First-principles data

At the BEEF-vdW level, perovskite samarium scandate shows an effective isotropic shear modulus μ of 81.7 GPa, an isotropic Young's modulus of 209 GPa, a Poisson's ratio (polycrystalline average) of 0.278, a second-order elastic constant C11 of 285 GPa, a second-order elastic constant C12 of 107 GPa and a second-order elastic constant C13 of 113 GPa.